First-principles data

r2SCAN gives triclinic Sr3Ga2O6 in P-1 a net magnetic moment of 0.0 μB/atom.

r2SCAN predicts that L12 MnPd3 has a bulk modulus of 162 GPa.

r2SCAN with spin-orbit coupling, self-consistent gives hexagonal HfFe3B2 in P6/mmm a self-consistent anisotropy constant K in r2SCAN of 1.16 MJ/m³ and a self-consistent anisotropy energy per magnetic atom in r2SCAN of 0.152 meV.

r2SCAN predicts that β-CsCoO2 has a density of 4.90 g/cm³, an energy above competing phases of 5 meV/atom and a cohesive energy of 4.20 eV/atom.